DFT results

NaAgGa2Te4 (space group #82)
functional: PBEsol
remark: doubtful: the cell and its end members may not have kept one structure
energy of mixing from AgGaTe2 and NaGaTe2 in the I-42d structure: 27.72 meV/atom